Q: What does LDA give for perovskite-type SrTiO$_{3}$ in which calcium replaces 6 of the strontium atoms in 8 formula units (disorder modeled by one quasirandom supercell at zero stress) (remark: not checked against measurements; the perovskite cell's tilts and polarity may come from its cation order)?
A: The ΔE$_{f}$ w.r.t. 0.25 SrTiO$_{3}$ + 0.75 CaTiO$_{3}$ (both perovskite) is 53.6 meV per formula unit.